amorphous GaZnO_x (Ga/Zn = 1/1), Ga atom (bonded to 4 O at 1.83 to 1.85 Å), defect-free, melt-quenched sample 8
functional: r2SCAN with semicore states
remark: such values missed their lab check; a learned potential made the glass
quadrupole coupling C_Q of ⁷¹Ga: -9.4 MHz

unsupported (101) nanosheet comprising 6 cationic layers of t-HfO2 (P42/nmc), indexed on a 3.6 × 3.6 × 5.2 Å cell, with 2 H2O taken up on each face, doped with 2 La for Hf and 1 O vacancy per 45 Å² cell, dopants in the second cation layer at the face with the lower vacuum level before doping
functional: PBEsol on r2SCAN+rVV10 geometries
remark: the same calculation in r2SCAN+rVV10 missed its lab check; the doped film is only metastable with the dopants in the middle
segregation energy from the film's middle (negative if favorable): 0.028 eV per La

amorphous In-Ga-Zn oxide (In:Ga:Zn = 1:1:2), In atom (bonded to 4 O; to 5 O without the defect; 3.94 Å from the defect) at interstitial H (charge -1; as H on metal; nearest metals Ga at 1.6 Å, In at 2.2 Å, Zn at 2.6 Å, Zn at 2.7 Å and Ga at 3.6 Å)
functional: LAK on r2SCAN geometries
remark: such values missed their lab check, which had only other elements; a learned potential made the glass; usually not the lowest form at this charge; includes a lasting rearrangement of the glass
quadrupole coupling C_Q of ¹¹⁵In: -287 MHz

ordered Ga0.75Al0.25P (P-43m, No. 215), substitutional germanium on the phosphorus site, alloy with ordered site occupancies
functional: DD-RSH-CAM
remark: this method missed its lab check on levels
zero phonon line (electron capture at charge 0): 1.81 eV
relaxation energy (electron capture at charge 0): 0.32 eV
mean phonon energy (electron capture at charge 0): 37 meV
lower bound on the Huang Rhys factor (electron capture at charge 0): 8.6
classical barrier to nonradiative capture (electron capture at charge 0): 1.70 eV
emission peak if radiative (electron capture at charge 0): 1.48 eV